Formula; Symmetry; Case; Theory; Lattice constant a [Å]; Lattice constant c [Å]; Mean distance from the doped site to its 6 nearest neighbours [Å]; Change in volume per atom [%]
Hf2CH; R-3m, No. 166; B_C center, substitution level 1/7; PBEsol; 3.293; 15.40; 2.288; 1.062